Simulation summary

| Crystal | Symmetry | Case | Method | Volume [Å³/atom] |
|---|---|---|---|---|
| CuIr2Ta | I4/mmm, tetragonal | +1.6% equibiaxial strain in (001) | DFT-PBEsol | 14 |